Calculated properties

Task: estimate the MS2 result for a sheet of Bi2BrI2Cl3 (remark: doubtful: it includes the strain energy of another functional's geometry).
Answer: E_mix (reference: Bi₂BrI₅ and Bi₂BrCl₅ sheets of the same type) 6.612 meV/atom